{"formula": "bare AlN(10-10)", "case": "ordered monolayer of the carboxylic acid C13H23F3O2 (R-COOH → RCOO* + H*, R = 12,12,12-trifluorododecyl, H* on a surface anion), 2.59 molecules per nm², 2 per cell", "xc": "BEEF-vdW on rev-vdW-DF2 geometries", "remark": "not checked against measurements", "reaction energy per molecule relative to the uncoated surface and gas-phase molecules (negative = favorable) [eV]": -5.15}
{"formula": "Si2CN4", "sg": "Aea2", "case": "Re on Si's site", "xc": "HSE06", "remark": "spin-orbit coupling matters here, and is left out; less sure for a partly filled d or f shell; the host's gap may be too narrow", "(+2/+1) charge transition level above the VBM [eV]": 0.82, "(+2/+1) charge transition level below the CBM [eV]": 4.96, "(+1/0) charge transition level above the VBM [eV]": 2.33, "(+1/0) charge transition level below the CBM [eV]": 3.45, "(0/-1) charge transition level above the VBM [eV]": 3.89, "(0/-1) charge transition level below the CBM [eV]": 1.89}
{"formula": "transition state in the aqueous oxidation of the Ge-Ge bond of GeH(GeH3)2-GeH3 (a cluster model of germanium) by H2O2 with HCl", "case": "3 further explicit waters, etchant at 1 mol/L, its parts already together, one-step oxidation; at this point: 2 Ge-O bonds form, Ge-Ge breaks, O-O breaks and H transfer", "xc": "ωB97M-V/SMD//B3LYP-D4", "remark": "probably too high, as this functional overestimates saddles with a long O-O bond", "Ge-Ge WBO (bond to leaving group)": 0.76, "IAO atomic charge at the Ge centre [e]": 0.09, "partial charge on the leaving germanium from intrinsic atomic orbital analysis [e]": 0.37, "Wiberg index of the developing Ge···O bond": 0.20}
{"formula": "the reaction O2* → 2 O* on Ru(0001) precovered with 5.9 CH3 per nm²", "case": "1.02 nm² cell", "xc": "harmonic transition-state theory on rev-vdW-DF2", "remark": "this method missed its lab check on clean surfaces' barriers; any barrier to entering the layer is left out", "log10 of the reactive uptake coefficient at 300 °C, excluding site blocking by the layer": 0.0}
{"formula": "an extra Fe atom in hydrogenated amorphous silicon carbonitride (SiCN:H) with 39% H", "case": "mean over cells' lowest sites", "xc": "DD-PBE0 on r2SCAN geometries", "remark": "not checked against measurements; the glass is a bond-switching model", "(+2/0) charge transition level above the VBM [eV]": 2.23, "(0/-1) charge transition level above the VBM [eV]": 4.14}
{"formula": "α-quartz SiO2(10-10) with 7.6 vicinal silanols per nm², after adsorbing 6.1 HF per nm²", "case": "1.31 nm^2 surface supercell", "xc": "RPBE//r2SCAN+rVV10", "surface-modification-induced change in vacuum level relative to the electrostatic potential at the slab center [eV]": 0.20}
{"formula": "Zn-O bond-breaking reaction between HCl and Zn(OH)(H2O)2-OZn(OH)(H2O)2 in water (model cluster for oxides of In, Ga, Zn or Sn, including IGZO and ITO)", "case": "extra explicit H2O: 3, etchant: 1 mol/L, preassociated, pathway: metal binds incoming ligand first", "xc": "ωB97M-V/SMD//B3LYP-D4", "remark": "this method missed its lab check; includes the metal's uptake of water; the metal may hold too few waters; forms with a further bridge, which can be much lower, were left out", "Gibbs free energy of TS2 (Zn–O bond cleavage) relative to the separated reactants at 25 °C [kJ/mol]": -52.6}
{"formula": "V_O defect in amorphous In-Ge oxide, In/Ge = 5/1", "case": "Fermi level at the conduction band edge, relative to ½O2", "xc": "r2SCAN", "remark": "a learned potential made the glass; not checked against measurements; some of its traps are shallow in r2SCAN, and may ionise in a larger cell; at some sites another trap is over 1 eV lower", "standard deviation of the site-dependent formation energy for the charge state q = 0 [eV]": 0.38}
{"formula": "a-HfO2 on a-In2O3", "case": "O atom (bonded to 1 H at 1.03 Å and 3 In at 2.15 to 2.22 Å; bonded to the added H; 5.0 Å into the amorphous In2O3 from the interface) at N on O's site with added H (charge +6; 4.6 Å into the amorphous In2O3 from the interface) in a stack", "xc": "PBEsol ΔSCF on HSE06 geometries", "remark": "atoms' shifts narrowly missed their lab check; one small model of the interface; includes a wider rearrangement of the stack; an unsure alignment; atoms move off their sites", "O 1s binding energy shift relative to the average inside the defect-free amorphous In2O3 [eV]": 1.02, "initial-state term of the O 1s XPS chemical shift, measured from the mean peak position within the amorphous In2O3 layer of the model without the defect [eV]": 0.48, "screening contribution to the O 1s binding-energy shift with respect to the average inside the a-In2O3 without the defect [eV]": 0.54}
{"formula": "4H-SiC", "sg": "P63mc", "case": "Ge on Si's site next to vanadium (V, which isn't a vacancy) on Si's site, 4H polytype, charge +1, on the Si site with 4 C at 1.89 to 1.90 Å and the Si site with 4 C at 1.88 to 1.89 Å, atom: V with 4 C at 1.92 Å, part of the defect", "xc": "r2SCAN ΔSCF", "remark": "such values missed their lab check, which had only other elements", "core-level V 2p binding-energy shift relative to vanadium (V, not a vacancy) on Si's site at charge +1 [eV]": -0.01, "initial-state term of the V 2p core-level shift with respect to vanadium (V, not a vacancy) on an Si site at charge +1 [eV]": 0.04, "V 2p core-level shift, final-state (screening) term, relative to vanadium (V) on the Si sublattice in the +1 charge state [eV]": -0.05}
{"formula": "In3AlAs4", "sg": "P-43m", "case": "In-site Ag (AgIn), alloy with ordered site occupancies, growth conditions best suited to forming the defect, μ_Ag − μ_Ag(elemental) = 0 eV, μ_In − μ_In(elemental) = -0.72 eV", "xc": "r2SCAN+rVV10 with HSE06 band edges", "remark": "not checked against measurements", "defect formation energy ΔH_D,q (q = -1, E_F = E_V) [eV]": 2.11, "defect formation energy ΔH_D,q (q = -2, E_F = E_V) [eV]": 2.95, "energy of defect formation with the Fermi level at the gap centre [eV]": 1.59}
{"formula": "c-In2O3", "case": "O-site Br (BrO), charge +2, spin 1/2, about C1 symmetry, nucleus: O with 4 In at 2.27 to 2.54 Å and 1 Br at 2.36 Å, with the most spin", "xc": "HSE06", "¹⁷O principal hyperfine coupling constant (smallest in magnitude) [MHz]": 33.0, "¹⁷O principal hyperfine coupling constant (middle by magnitude) [MHz]": 33.1, "principal component of A(¹⁷O) with the largest absolute value [MHz]": -266, "core-polarization contribution to the ¹⁷O isotropic hyperfine coupling constant [MHz]": 87.8}